DFT results

[HSE06 on r2SCAN geometries] amorphous InGaZnO_x (In/Ga/Zn molar ratio 1/1/4), O atom (bonded to 4 Zn; 3.22 Å from the defect) at interstitial H (charge -1; as H on metal; nearest metals Ga at 1.6 Å, Zn at 2.6 Å, Zn at 2.9 Å, Zn at 3.0 Å and Zn at 3.0 Å) (remark: such values missed their lab check; a learned potential made the glass; usually not the lowest form at this charge; the sign means little, as η is near 1): C_Q(¹⁷O) = 2.41 MHz
[r²SCAN] am-InGaZnO4, Zn atom (bonded to 5 O; to 4 O without the defect; 3.76 Å from the defect) at interstitial H (charge +1; as a hydroxyl; nearest metals Zn at 2.3 Å, In at 2.5 Å, In at 2.6 Å, Ga at 2.8 Å and Zn at 3.0 Å) (remark: not checked against measurements; a learned potential made the glass; without the cell's charged background, about 0.2 eV higher per unit of positive charge; with the core hole its sign may differ): initial-state contribution to the Zn 1s binding energy shift from the average over Zn atoms in the defect-free film = 0.14 eV, Zn 1s binding energy shift in the initial-state approximation, relative to the same atom without the defect = 0.21 eV
[B2GP-PLYP-D3(BJ)//ωB97X-D3(BJ)] loss of Cl⁻ from WH2Cl3 on gas-phase electron attachment to leave neutral WH2Cl2 (remark: not checked against measurements; a structure keeps a stray imaginary mode): thermodynamic energy threshold E_thr at 0 K = 0.13 eV
[HSE06 on r2SCAN+rVV10 geometries] layered hexagonal (held flat) Al0.75Sc0.25N with Mg on 6.25% of the cation sites and compensating vacancies on 2.08% of the N sites, stress-free, one quasi-random Al33Sc12Mg3N47 cell (remark: not checked against measurements): energy relative to the wurtzite phase = 80.9 meV per formula unit
[r2SCAN+rVV10//rev-vdW-DF2] the reaction Ru(acac)3(g) + 24 H2O(g) → Ru(s) + 15 CO2(g) + 69/2 H2(g), acac: acetylacetonate (remark: this method missed its lab check, putting depositions too far uphill): electronic energy change of the reaction, ΔE = 15.95 eV, Gibbs free energy change at 200 °C for gaseous reactants and products each at 1 bar = -3.43 eV, Gibbs free energy change at 300 °C for gaseous reactants and products each at 1 bar = -6.15 eV, Gibbs free energy change at 400 °C for gaseous reactants and products each at 1 bar = -8.97 eV
[r2SCAN+rVV10] polar orthorhombic (Pca21) HfO2 with Al on 6.25% of the cation sites and compensating vacancies on 1.56% of the O sites, clamped to the polar phase's (111) plane at +2% biaxial strain, in its own lowest orientation, one quasi-random Hf30Al2O63 cell (remark: not checked against measurements): energy relative to the polar orthorhombic Pca2_1 film = 0.0 meV per formula unit
[ωB97X-D3(BJ)] the transition state of the gas-phase protolysis SiHCl3 + (CH3)2NNH2 → SiCl3NHN(CH3)2 + H2, singlet path: breaking Si–H bond length = 1.74 angstrom, Mayer bond order of the breaking Si–H bond = 0.53, breaking H–N bond length = 1.28 angstrom, Mayer bond order of the breaking H–N bond = 0.38, r(Si–N) for the bond being formed = 1.84 angstrom, Mayer bond order between the bond-forming Si and N atoms = 0.87
[PBEsol] GaN(0001) with OH and H2O coadsorbed in a 3:1 ratio and occupying all top-layer Ga sites, band of the O-H stretch of hydrogen-bonded OH2 bonded to Ga (the highest in wavenumber of 5 such; one mode per cell), 1.0 nm² supercell (remark: the slab has an unscreened polarization field): average length of the bonds undergoing the stretching vibration = 1.025 angstrom